* a single Pd adatom on monolayer MoTe2: r²SCAN+rVV10 shortest adatom–Te bond length at the saddle point of the hop with the lowest activation energy 2.55 Å, saddle-point height over the outermost atom of the clean surface, lowest-energy hopping path 1.80 Å, Bader charge at the saddle point of the lowest-barrier hop -0.10 e, adatom local spin magnetic moment, magnitude, by Hirshfeld analysis at the saddle of the minimum-barrier hop 0.00 μB